Simulation summary

pristine Ru(0001), reaction Hf(NMe2)4 → C8H23HfN4* + H* (by C-H scission; Hf(NMe2)4 = tetrakis(dimethylamido)hafnium) at a full inhibitor layer of hexamethyldisilazane (bound by SiMe3(NHSiMe3) → Si2C6H18N* + ½ H2; 1.9 per nm²), less one molecule per cell,, simulation cell cross-section 1.57 nm² by r2SCAN+rVV10 (remark: other bonds change too) -> reacting C-H distance at the transition state 1.47 Å, reacting H-Ru distance at the transition state 1.65 Å, reacting C-Ru distance at the transition state 2.23 Å
pristine W(110), reaction Ru(EtCp)2 → C14H17Ru* + H* (by C-H scission; Ru(EtCp)2 = bis(ethylcyclopentadienyl)ruthenium) at a full inhibitor layer of acetylacetone (enol) (bound by Hacac → C5H7O2* + ½ H2; 2.7 per nm²), less one molecule per cell,, simulation cell cross-section 1.48 nm² by r2SCAN+rVV10 (remark: a spectator ligand has slipped on or left its metal) -> reacting C-H distance at the transition state 1.66 Å, reacting H-W distance at the transition state 1.80 Å, reacting C-W distance at the transition state 2.15 Å
pristine Cu(111), reaction Hf(OtBu)4 → C16H35HfO4* + H* (by C-H scission; Hf(OtBu)4 = tetrakis(tert-butoxo)hafnium) at a full inhibitor layer of acetylacetone (enol) (bound by Hacac → C5H7O2* + ½ H2; 2.7 per nm²), simulation cell cross-section 1.48 nm² by r2SCAN+rVV10 (remark: the inhibitors move aside, over an unknown barrier) -> reacting C-H distance at the transition state 1.74 Å, reacting H-Cu distance at the transition state 1.89 Å, reacting C-Cu distance at the transition state 2.14 Å
bare Mo(110), reaction Mo(C6H6)2 → C12H11Mo* + H* (by C-H scission) at a full inhibitor layer of bis(dimethylamino)dimethylsilane (bound by SiMe2(NMe2)2 → SiC6H17N2* + ½ H2; 2.0 per nm²), 1.54 nm² cell by r2SCAN+rVV10 (remark: an unconfirmed saddle; the inhibitors move aside, over an unknown barrier) -> reacting C-H distance at the transition state 1.44 Å, reacting H-Mo distance at the transition state 1.84 Å, reacting C-Mo distance at the transition state 2.27 Å
bare TiSi<sub>2</sub> (C54) (001), reaction Hf(NMe2)4 → C8H23HfN4* + H* (by C-H scission; Hf(NMe2)4 = tetrakis(dimethylamido)hafnium) at a full inhibitor layer of trimethoxy(propyl)silane (bound by Si(nPr)(OMe)3 → SiC5H13O2* + CH3O*; 1.3 per nm²), simulation cell cross-section 1.57 nm² by r2SCAN+rVV10 (remark: an unconfirmed saddle; the slab has a lower form) -> reacting C-H distance at the transition state 1.75 Å, reacting H-Ti distance at the transition state 1.84 Å, reacting C-Si distance at the transition state 3.50 Å
pristine TiN(100), reaction Mo(NMe2)4 → C8H23MoN4* + H* (by C-H scission, on the surface's metal atoms; Mo(NMe2)4 = tetrakis(dimethylamido)molybdenum) at a full inhibitor layer of bis(dimethylamino)dimethylsilane (bound by SiMe2(NMe2)2 → SiC4H12N* + C2H6N*; 1.1 per nm²), simulation cell cross-section 1.78 nm² by r2SCAN+rVV10 (remark: its electronic state is in doubt) -> reacting C-H distance at the transition state 1.79 Å, reacting H-Ti distance at the transition state 1.83 Å, reacting C-Ti distance at the transition state 2.43 Å